First-principles data

Mg substituting for Al at the Σ5 (210)[001] symmetric tilt grain boundary in L12 Al3Sc, 0.89 solute atoms per nm² | DFT (r2SCAN) | shortest Mg–Al interatomic distance: 2.80 angstrom | shortest Mg–Sc interatomic distance: 2.99 angstrom | solute-induced expansion normal to the boundary (relative to the clean boundary): 0.04 angstrom